First-principles data

W2NbTa (110) (Fm-3m, #225) (11.3 Å thick layer) was studied in DFT-HSE06 (remark: doubtful: it includes the strain energy of another functional's geometry), where its γ_surf equals 3.11 J m-2.
Within r2SCAN+SOC, Al3Au2IrHf3 (10-10) (P-62m, #189) (5.8 Å thick layer) (remark: doubtful: it includes the strain energy of another functional's geometry) is found to have a γ_surf of 2.12 J m-2.
Within HSE12, the (110) surface of WTiO4 (I41md) (11.9 Å film) (remark: doubtful: it includes the strain energy of another functional's geometry) is found to have a γ_surf of 0.62 J m-2.
The (11-20) surface of SrCaZn2Si2 (P-3m1) (6.3 Å film) was studied in BEEF-vdW (remark: doubtful: it includes the strain energy of another functional's geometry), where its γ_surf equals 1.07 J m-2.